First-principles data

Within a fit to the RPA's screening (on r2SCAN's bands), SbAs₃Se₆ in P2₁/m is found to have an inverse range of the screening of 1.19 Å⁻¹.
The (013) surface of Sc2Ni2Si in Immm (no spin) was studied in DFT (PBEsol), where its surface energy equals 1.72 J/m².
Within DFT (r2SCAN), the (100) facet of sphene (TiCaSiO₅) in C2/c is found to have an ionization energy of 6.91 eV.
Within DFT (r2SCAN), farringtonite Mg₃P₂O₈ in P2₁/c is found to have a density of 2.77 g/cm³, an energy above competing phases of -53 meV/atom and a cohesive energy of 5.51 eV/atom. When it is measured, the density is 2.76 g/cm³ (farringtonite, calculated X-ray density).
Ba5Co5O14 in P-3m1 was studied in DFT (r2SCAN), where its shear modulus equals 57 GPa and its Young's modulus equals 147 GPa.
Mg5Ir3O12 in P-62m was studied in DFT (r2SCAN) (remark: the magnetic order is undecided), where its magnetic moment equals 0.09 μB per atom.
The (110) surface of Fe2Co2Al in I4/mmm was studied in learned potential, on a structure that it relaxed and DFT didn't, where its adsorption energy of OH by a learned potential, on a structure that it relaxed and DFT didn't equals -0.81 eV, its adsorption energy of H2O by a learned potential, on a structure that it relaxed and DFT didn't equals -0.43 eV and its adsorption energy of OH less that of H2O by a learned potential, on a structure that it relaxed and DFT didn't equals -0.38 eV.
Within DFT (r2SCAN), a (101̄2)-oriented TiLaGe₃ surface in P6₃/mmc is found to have a surface energy of 1.28 J/m².
TiTa8W2 in C2/m was studied in DFT (PBEsol), where its shear modulus equals 74 GPa and its Young's modulus equals 199 GPa.
Within DFT (r2SCAN), ZrCrAgS₄ in Imma is found to have a shear modulus of 26 GPa and a Young's modulus of 71 GPa.
Within r2SCAN+rVV10, a (011)-oriented Ga₂BaSb₂ surface in Pnma is found to have a surface energy of 0.59 J/m².
Within hybrid DFT (HSE06), BeZn₂O₃ in Imm2 is found to have a theoretical band gap of 3.56 eV.
Sn₂InTe₃ in P3̄m1 was studied in r2SCAN+rVV10, where its elongation of the equilibrium shape equals 1, its flatness of the equilibrium shape equals 1.02, its share of the equilibrium shape on its main form of face equals 33 %, its mean surface energy of the equilibrium shape equals 0.37 J/m², its formation energy of a 5 nm particle equals -0.215 eV per atom and its sphericity of the equilibrium shape equals 0.95.
ZnLi₂GeO₄ in Pc was studied in derived from HSE06, and from the study of self-trapping (r2SCAN, with the carrier's self-interaction removed), with any spin-orbit correction, where its theoretical band gap, with any spin-orbit shift, less the depth of the self-trapped hole's level equals 3.85 eV.
Within r2SCAN+rVV10, harmonic, HfSe2S in P21/m is found to have a lowest optical phonon at Γ (negative if imaginary) by r2SCAN of -7 cm⁻¹, a highest phonon at Γ without the LO shift by r2SCAN of 332 cm⁻¹, a lowest phonon among the waves that double the cell (negative if imaginary) by r2SCAN of -8 cm⁻¹ and a top of the phonon spectrum by r2SCAN of 344 cm⁻¹.
Within r2SCAN+rVV10, a (111)-oriented Sn₂AgSb₃ surface in Cc (remark: perhaps lowered by a distortion) is found to have a surface energy of 0.58 J/m².